Task: estimate the HSE06 result for rhombohedral magnesium cyanamide (MgCN₂) [No. 166] (+1% biaxial strain in the (0001) plane).
Answer: calculated smallest direct gap 5.736 eV